Calculated properties

Compound; Symmetry; Case; Method; Remark; Result
SrCaPBr; -; film with its surfaces parallel to the (110) planes, about 9 Å thick (on the ordered crystal's own axes), with Mg for the outermost Ca; r2SCAN; -; workfunction 3.78 eV
Ga2AlP3; No. 156; Fe(Ga) center (site 1 of 2), 1 in 8; MACE-MPA-0 (machine-learned potential); -; ΔE_sub 1.38 eV
ordered Cd0.4Zn0.6O; No. 160; Mg(Zn) center (site 1 of 3), 1 in 9; PBE; -; ΔE_sub -2.41 eV
TaSiC2(11-20); No. 186; 8.0 Å film; PBE; -; E_surf 1.79 J/m2
AgScS2; R3m; P substituting for S (6-fold site), 1 in 14; AM05; -; "calculated maximum bandgap in the neighbourhood of the Fermi energy 1.022 eV; calculated E_gap (HOMO-LUMO) 0.000 eV"
Ga2AlN3(010); No. 44; 9.5 Å film; HSE06@PBE; -; E_vac − E_CBM 3.57 eV
Li2TaNbO6; No. 146; Cd(Li) center (site 2 of 2), 1 in 8; PBE; -; ΔE_sub 3.88 eV
HfTaCN; No. 160; -; PBE; -; near-Fermi-level density of states (DOS, window half-width ≈ 0.4 eV) 0.277 states/eV per atom
ordered Hf0.5Zr0.5H2; No. 74; neutral O(i) center, 24-atom cell; r2SCAN+D3(BJ); -; near-Fermi-level density of states (DOS, window half-width ≈ 0.4 eV) 0.225 states/eV per atom
TiNiGeSi(100); No. 31; 7.6 Å film; PBEsol; -; "average distance from each atom to its closest neighbor 2.419 Å; film thickness (nucleus to nucleus) 6.187 Å; minimum atomic pair distance r_min 2.321 Å"
In5AlP2As4; No. 6; Te(As) center (site 2 of 4), 1 in 8; LDA; doubtful: it includes the strain energy of another functional's geometry; ΔE_sub 0.64 eV
Co2NiSi6; I4/mmm; (100) surface, 5.6 Å film; r2SCAN; -; near-Fermi-level density of states (DOS, window half-width ≈ 0.2 eV) 0.481 states/eV per atom